{"compound": "Ge(111)-H surface", "system": "reaction Si(SiH3)4(g) + H* → Si(SiH3)3* + SiH4(g) (exchange with a surface group; the two bonds swap partners) at a surface Ge atom, in-plane supercell area 1.25 nm²", "method": "ωB97M-V//r²SCAN+rVV10", "remark": "not checked against measurements", "reaction energy (from the separated reactants to the separated products) [eV]": -0.70}
{"compound": "RuF2* + H* → RuF* + HF* step on the (110) surface of RuAl with mixed Al/Ru termination", "method": "rev-vdW-DF2", "remark": "this method puts whole depositions too far uphill", "reaction energy (each species adsorbed separately) [eV]": 1.12}
{"compound": "amorphous MgSiO3", "system": "reaction Si-O + H2 → Si-H + H-O of one molecule with one Si-O bond, at one 1.56 Å bond picked for a low transition state, with the attacked Si bonded to 4 O, and the leaving O to 1 Si and 1 Mg at an angle of 144° to the bond", "method": "r²SCAN on r²SCAN+rVV10 geometries", "remark": "the same calculation in r2SCAN+rVV10 missed its lab check on reaction energies; a learned potential made the glass; the search is unsure in glasses with a metal; the attacked bond doesn't fully break", "reaction energy (from the free gas and the empty glass, negative if favourable) [eV]": 1.38}
{"compound": "amorphous Si3N4 with 4.3 NH2 and 4.3 NH per nm²", "system": "etch step (*N)SiF3 + HF(g) + HF(g) → *NH + HF(g) + SiF4(g) (HF breaking the last Si-N back bond, with a second HF as the proton's relay; once the site has reacted with 2 HF), site with one Si atom initially bonded to three F (1.58, 1.58, 1.58 Å) and one N (1.67 Å), 1.16 nm² surface cell", "method": "RPBE//r²SCAN+rVV10", "remark": "not checked against measurements; its edge-sharing tetrahedra may be unusually reactive; one patch of a glass that a learned potential made; one site of one small amorphous model; the surface is metastable, as it has a lower form", "reaction energy (from the separated reactants to the separated products) [eV]": -0.52, "reaction energy (from the separated reactants to the adsorbed products, before desorption) [eV]": -0.75, "desorption energy of both gaseous products [eV]": 0.23}
{"compound": "the reaction CH3OH* → CH2OH* + H* on Mo(321) precovered with 1.8 acac per nm²", "system": "1.67 nm² cell, acac: acetylacetonate", "method": "r²SCAN+rVV10//rev-vdW-DF2", "remark": "not checked against measurements; the layer has a lower arrangement that the search missed", "reaction energy (each species adsorbed separately) [eV]": -0.84}
{"compound": "reaction SiH2Cl2* → SiHCl2* + H* on Si-terminated MnP-type RhSi(011) (axes b < a < c) precovered with 4.4 CH2CHCH2 per nm²", "system": "slab cell with a surface area of 1.58 nm²", "method": "RPBE//rev-vdW-DF2", "remark": "not checked against measurements; the layer rearranges into a higher form than its reference, and a lower one may exist", "reaction energy (each species adsorbed separately) [eV]": 0.74}
{"compound": "a-Hf2Si2O5N2", "system": "reaction Si-N + HCl → Si-Cl + H-N of one molecule with one Si-N bond, single representative site, d(Si–N) = 1.7 Å, attacked Si coordination: 2 O + 2 N, leaving N coordination: 3 Si, ∠Si–N–Si = 122° and 123° to the breaking bond", "method": "r²SCAN+rVV10", "remark": "this method missed its lab check on reaction energies; a learned potential made the glass; other bonds change too; the search is unsure in glasses with a metal; the molecule splits at another bond first", "reaction energy (from the free gas and the empty glass, negative if favourable) [eV]": 2.77}
{"compound": "amorphous GeSe2", "system": "reaction Ge-Se + HF → Ge-F + H-Se of one molecule with one Ge-Se bond, at one 2.38 Å bond picked as typical, with the attacked Ge bonded to 4 Se, and the leaving Se to 2 Ge at an angle of 80° to the bond", "method": "PBE0-D3(BJ) on r²SCAN+rVV10 geometries", "remark": "the same calculation in r2SCAN+rVV10 missed its lab check on reaction energies; a learned potential made the glass", "reaction energy (from the free gas and the empty glass, negative if favourable) [eV]": 0.40}
{"compound": "the reaction Ru(cyclo[CH2CHCHCHCHCH])(CO)3* → Ru(CO)3* + cyclo[CH2CHCHCHCHCH]* on Ru(10-11)", "method": "optB88-vdW//rev-vdW-DF2", "remark": "this method puts whole depositions too far uphill; an adsorbate's ring lies on the surface, and has nearly left its metal; a ligand is bound by another atom than usual", "reaction energy (each species adsorbed separately) [eV]": -0.18}
{"compound": "reaction Ir(CH2CH)(acac)* → Ir(acac)* + CH2CH* on Ir(100)", "system": "acac: acetylacetonate", "method": "optB88-vdW//rev-vdW-DF2", "remark": "this method puts whole depositions too far uphill", "reaction energy (each species adsorbed separately) [eV]": -0.19}
{"compound": "reaction Mo(C6H6)* → Mo(cyclo[CCHCHCHCHCH])* + H* on Mo/Si-terminated tetragonal MoSi2(110)", "method": "RPBE//rev-vdW-DF2", "remark": "this method puts whole depositions too far uphill", "reaction energy (each species adsorbed separately) [eV]": 0.75}
{"compound": "reaction Ni(EtCp)* → Ni* + (EtCp)* on Al-terminated Ni2Al3(10-11)", "method": "r²SCAN+rVV10//rev-vdW-DF2", "remark": "this method puts whole depositions too far uphill", "reaction energy (each species adsorbed separately) [eV]": 1.13}
{"compound": "elementary step SiH4(ads) + I(ads) → SiH3(ads) + HI(ads) on Si-terminated NbSi2(10-12) at a precoverage of 5.2 I nm⁻²", "system": "slab cell with a surface area of 1.53 nm²", "method": "optB88-vdW//rev-vdW-DF2", "remark": "not checked against measurements; the layer rearranges into a higher form than its reference, and a lower one may exist; an adsorbed state may be short-lived", "reaction energy (each species adsorbed separately) [eV]": 0.52}
{"compound": "the reaction Al(N(CH3)2)2* → Al(N(CH3)2)* + N(CH3)2* on Al/Cu-terminated θ-CuAl2(101)", "method": "rev-vdW-DF2", "remark": "this method puts whole depositions too far uphill", "reaction energy (each species adsorbed separately) [eV]": -0.12}
{"compound": "Si(100)-2×1 with the dangling bond of every dimer atom saturated by one H", "system": "etch step (*Si)2(*SiH)Si• + Br2(g) → (*Si)2(*SiH)SiBr + Br(g) (the dangling bond taking Br from Br2), A_cell = 1.18 nm²", "method": "HSE06-D3(BJ)//r²SCAN+rVV10 with a ωB97M-V cluster correction", "remark": "not checked against measurements; without the halogen atom's spin-orbit coupling", "reaction energy (from the separated reactants to the separated products) [eV]": -1.71}
{"compound": "surface reaction HfH(NH2)_ads → HfH_ads + NH2_ads at the Hf/N-terminated (100) surface of HfN", "method": "RPBE//rev-vdW-DF2", "remark": "this method puts whole depositions too far uphill", "reaction energy (each species adsorbed separately) [eV]": 1.30}
{"compound": "reaction [CH3][N]1[SiH]2[N]([CH3])[C]12[CH3]* → cyclo[C(CH3)N(CH3)SiHN(CH3)]* on Ni/Si-terminated NiSi(010) (axes b < a < c)", "method": "RPBE//rev-vdW-DF2", "remark": "not checked against measurements; a pose with a barely broken bond is lower", "reaction energy (each species adsorbed separately) [eV]": 0.01}
{"compound": "a-SrTiO3", "system": "reaction Ti-O + H2 → Ti-H + H-O of one molecule with one Ti-O bond, at one 1.84 Å bond picked for a low product, with the attacked Ti bonded to 5 O, and the leaving O to 1 Ti and 4 Sr at angles of 89°, 95°, 105° and 159° to the bond", "method": "r²SCAN+rVV10", "remark": "this method missed its lab check on reaction energies; a learned potential made the glass; other bonds change too; the search is unsure in glasses with a metal; reducing the cations instead may be far more favourable; the attacked bond doesn't fully break", "reaction energy (from the free gas and the empty glass, negative if favourable) [eV]": 0.09}
{"compound": "monoclinic HfO2(001) hydroxylated to 7.6 bridging OH/nm²", "system": "reaction O-H* + O-Zr(C5H5)(NMe2)2* → (O)2Zr(C5H5)(NMe2)* + HNMe2 (later ligand exchange; following O-H* + ZrCp(NMe2)3 → O-Zr(C5H5)(NMe2)2* + HNMe2; the grafted Zr is bonded to two O and one OH of the surface), A_cell = 1.06 nm²", "method": "r²SCAN+rVV10", "remark": "not checked against measurements", "reaction energy (to the separated products) [eV]": 0.35, "reaction energy (to the separated products, at the best site found) [eV]": 0.22, "reaction energy (to the adsorbed products, before desorption) [eV]": -1.06, "desorption energy of the gaseous product [eV]": 1.41}
{"compound": "amorphous HfAl2O5", "system": "reaction Al-O + H2 → Al-H + H-O of one molecule with one Al-O bond, at one 1.82 Å bond picked as typical, with the attacked Al bonded to 5 O, and the leaving O to 3 Al at angles of 98° and 132° to the bond", "method": "PBE0-D3(BJ) on r²SCAN+rVV10 geometries", "remark": "the same calculation in r2SCAN+rVV10 missed its lab check on reaction energies; a learned potential made the glass; other bonds change too; the search is unsure in glasses with a metal; the attacked bond doesn't fully break", "reaction energy (from the free gas and the empty glass, negative if favourable) [eV]": 1.35}
{"compound": "elementary step SiH4* + F* ⟶ SiH3* + HF* on F-precovered Rh(111) at 11.9 F per nm²", "system": "slab cell with a surface area of 1.01 nm²", "method": "rev-vdW-DF2", "remark": "not checked against measurements; it may split as it lands; an adsorbed state may be short-lived", "reaction energy (each species adsorbed separately) [eV]": -1.75}
{"compound": "the reaction Si(CH3)3(OC(CH3)(CHC(CH3)(O)))* → Si(CH3)2(OC(CH3)(CHC(CH3)(O)))* + CH3* on Ni(111)", "method": "rev-vdW-DF2", "remark": "not checked against measurements", "reaction energy (each species adsorbed separately) [eV]": -0.33}
{"compound": "the reaction AlHCl* → AlCl* + H* on Al/Cu-terminated η2-CuAl(001) (axes b < c < a)", "method": "RPBE//rev-vdW-DF2", "remark": "this method puts whole depositions too far uphill", "reaction energy (each species adsorbed separately) [eV]": 0.37}
{"compound": "clean GaAs(110)", "system": "reaction Ga(CH3)3(g) → Ga(CH3)2* + CH3* (dissociative adsorption; Ga(CH3)2 goes to the As atom and CH3 to the Ga atom) at two top atoms that face each other across a trough (bare Ga and bare As), 1.35 nm² cell", "method": "RPBE//r²SCAN+rVV10", "remark": "not checked against measurements", "reaction energy (from the separated reactants to the product) [eV]": 0.10}
{"compound": "dissociation step *Pt(CH2)(CH3)(CO)2 → *Pt(CH3)(CO)2 + *CH2 on the (111) facet of Pt", "method": "r²SCAN+rVV10//rev-vdW-DF2", "remark": "this method puts whole depositions too far uphill; a bond is so stretched that an adsorbate may be little more than its pieces; a ligand is bound by another atom than usual", "reaction energy (each species adsorbed separately) [eV]": 0.12}
{"compound": "amorphous CaMgSi2O6", "system": "reaction Mg-O + HF → Mg-F + H-O of one molecule with one Mg-O bond, at one 1.9 Å bond picked for a low transition state, with the attacked Mg bonded to 4 O, and the leaving O to 1 Si and 1 Mg at an angle of 141° to the bond", "method": "PBE0-D3(BJ) on r²SCAN+rVV10 geometries", "remark": "the same calculation in r2SCAN+rVV10 missed its lab check on reaction energies; a learned potential made the glass; other bonds change too; the search is unsure in glasses with a metal; the molecule falls apart with no barrier; the attacked bond doesn't fully break", "reaction energy (from the free gas and the empty glass, negative if favourable) [eV]": -1.00}
{"compound": "the reaction CH2CH* → CH2C* + H* on Al-terminated D023-ZrAl3(110)", "method": "r²SCAN+rVV10//rev-vdW-DF2", "remark": "not checked against measurements", "reaction energy (each species adsorbed separately) [eV]": 0.15}
{"compound": "reaction of adsorbed MoO(NH3)Cl4 to form adsorbed MoO(HCl)(NH2)Cl3 at the molybdenum/nitrogen-terminated (001) face of beta-phase Mo2N", "method": "r²SCAN+rVV10//rev-vdW-DF2", "remark": "this method puts whole depositions too far uphill", "reaction energy (each species adsorbed separately) [eV]": 1.48}
{"compound": "H transfer to the surface (SiH4* → SiH3* + H*) on the Si-terminated CoSi2(111) slab with a preadsorbed Co layer of 5.4 atoms nm⁻²", "system": "slab cell with a surface area of 1.12 nm²", "method": "RPBE//rev-vdW-DF2", "remark": "not checked against measurements; an adsorbed state may be short-lived; it may split as it lands", "reaction energy (each species adsorbed separately) [eV]": -0.80}
{"compound": "the reaction SiBrN(CH3)2* → N(CH3)2* + SiBr* on Si-terminated Mo5Si3(110)", "method": "rev-vdW-DF2", "remark": "not checked against measurements", "reaction energy (each species adsorbed separately) [eV]": -0.36}
{"compound": "dissociation of adsorbed C2H6 into 2 adsorbed CH3 on the Al-terminated NiAl(100) surface", "method": "optB88-vdW//rev-vdW-DF2", "remark": "not checked against measurements", "reaction energy (each species adsorbed separately) [eV]": -1.10}
{"compound": "reaction H2* → 2 H* on Ni-terminated δ-Ni2Si(100) (axes b < a < c) precovered with 13.4 Si per nm²", "system": "slab cell with a surface area of 1.05 nm²", "method": "optB88-vdW//rev-vdW-DF2", "remark": "not checked against measurements; the surface itself rearranges", "reaction energy (each species adsorbed separately) [eV]": -1.16}